First-principles data

With r²SCAN+rVV10, we obtain for the band of the symmetric Si-C stretch of CH3 bonded to Si (one mode per cell) at the reacting site after the step Hf-O-H* + SiMe3(NMe2) → Hf-O-SiMe3* + HNMe2 (earlier: HfCl4 binds at O-H and loses Cl as HCl, then H2O replaces the grafted group's Cl with OH, releasing HCl (three times)) on (101)-oriented alpha-cristobalite SiO2 with 4.9 Q3 Si-OH surface sites per nm² (1.6 nm² surface cell) (remark: such values missed their lab check in r2SCAN+rVV10; the product may have lower forms) a wave number (harmonic) of 635 1/cm and a harmonic band position after H → D exchange of 553 1/cm. Calculations on the band of the symmetric C-H stretch of CH2 bonded to two C (mixed with the symmetric C-H stretch of CH3 bonded to C; one mode per cell) at the reacting site after the step O-H* + Si(nPr)Cl3 → O-Si(nPr)Cl2* + HCl on HfO2(-111) (monoclinic, hydroxylated, terminal OH 2.3/nm², bridging OH 2.3/nm²) (1.3 nm² surface cell) with DFT (PBEsol) (remark: not checked against measurements; the product may have lower forms; rough, from few k-points) yield a per-cell infrared absorption intensity summed over x and y in the surface plane of 25 km/mol.